Simulation summary

| Compound | Case | Theory | Remark | Harmonic wavenumber [cm-1] |
|---|---|---|---|---|
| α-cristobalite SiO2(101) surface with 4.9 single silanol groups per nm² | gain peak (mostly the antisymmetric C-H stretch of CH3 bonded to N; the lower in wavenumber of 2 such) in the infrared difference spectrum (after less before, reacting groups only, field normal to the surface, 20 cm-1 line width) of the step Al-O-H* + Hf(NMe2)4 → Al-O-Hf(NMe2)3* + HNMe2 (earlier: AlMe3 monomer binds at O-H and loses Me as CH4, then H2O replaces the grafted group's Me with OH, releasing CH4 (twice)), cell covering 1.6 square nanometres | r2SCAN+rVV10 | such values missed their lab check in r2SCAN+rVV10; the product may have lower forms | 3001 |